DFT results

- ordered In0.5Al0.5Se(100) surface (P-1), 4.9 Å film: WC electron affinity 3.54 eV
- PdCuAl2 (Fm-3m): r2SCAN density of states within about 0.2 eV of the Fermi level 0.196 states/eV per atom, mean Fermi velocity 12.42 10⁵ m/s
- PdCuZnAl(110) surface (P4mm), 12.9 Å film: HISS work function 4.76 eV
- Ca2Pd4PAs3 (P-4m2), neutral boron interstitial defect (B_i), 40-atom cell: PBEsol density of states within about 0.4 eV of the Fermi level 0.360 states/eV per atom
- VGa2Al8(001) surface (P-1), 6.9 Å film: HSE06 work function 4.47 eV
- TiPt4Ni3Si8 (Pm), gold at the platinum position (AuPt) (site 2 of 4), 1 in 8: r2SCAN substitution energy 1.75 eV
- TaWC (P-3m1), neutral carbon vacancy defect (VC) (next to 6 Ta), 48-atom cell, from the pure elements: r²SCAN+SOC (remark: doubtful: it includes the strain energy of another functional's geometry) defect formation energy 3.30 eV
- Sr3ScRhO6 (R-3c), sodium at the strontium position (NaSr), 1 in 12: PBEsol substitution energy 3.31 eV
- Y6PdCu5 (Cmmm), Mn substituting for Cu (site 2 of 3), 1 in 15: r2SCAN density of states within about 0.4 eV of the Fermi level 0.635 states/eV per atom, spin polarisation near the Fermi level -3.52 %, net spin moment of the cell 3.941 μB, largest spin moment on one atom 4.310 μB
- Pt5Ag6 (Cm), neutral silver vacancy defect (VAg) (site 6 of 6), 33-atom cell: HSE06 density of states within about 0.4 eV of the Fermi level 0.367 states/eV per atom
- FeSbSe(010) surface (P21/c), 9.0 Å film: r²SCAN+rVV10 surface energy 1.22 J/m2
- Sc2CrPt9 (P4/mmm), manganese at the scandium position (MnSc), 1 in 4: r2SCAN lattice constant a 3.939 Å, lattice constant c 11.85 Å, mean distance from the doped site to its 12 nearest neighbours 2.787 Å, change in volume per atom -0.868 %
- Rb2LiCrI6(10-10) surface (P-3m1), 13.6 Å film: PBEsol largest spin moment on one atom 3.030 μB
- Sr2Pd4GeAs3 (C222), barium at the strontium position (BaSr), 1 in 6: r2SCAN substitution energy 0.07 eV
- SiSn (I213), (001) surface, 3.6 Å film, hydrogen-capped: r2SCAN electron affinity 3.10 eV
- Mg2Zn2S3Se (R3m), copper at the zinc position (CuZn) (next to 4 S), 1 in 8: PBEsol substitution energy 1.84 eV
- HfTaC2(001) surface (P4/nmm), 9.0 Å film: r²SCAN+SOC (remark: doubtful: it includes the strain energy of another functional's geometry) surface energy 1.81 J/m2
- Ca3STe2 (P-3m1), neutral oxygen interstitial defect (O_i), 24-atom cell, from the pure elements: r2SCAN (remark: doubtful) defect formation energy -1.17 eV
- BiSF (Pnma), neutral hydrogen interstitial defect (H_i), 24-atom cell: r²SCAN+D3(BJ) largest shift of a host atom 0.353 Å
- Hf6In5Sb(010) surface (Cmmm), 13.2 Å film: r2SCAN calculated band gap 0.00 eV
- Pd2NiAu(11-20) surface (R-3m), 8.3 Å film: EAM (force field) surface energy 1.53 J/m2
- CrTiCN(100) surface (P4mm), 10.3 Å film: PBEsol+DMFT largest lasting moment of a d shell in the paramagnet 2.520 μB, largest instantaneous moment of a d shell 2.852 μB
- ordered In0.2Al0.8P(100) surface (I-4), 17.5 Å film: AM05 calculated smallest direct gap 0.862 eV
- Ca4In2O (I41/amd), strontium at the calcium position (SrCa) (13-fold site), 1 in 16: SG4 density of states within about 0.4 eV of the Fermi level 0.349 states/eV per atom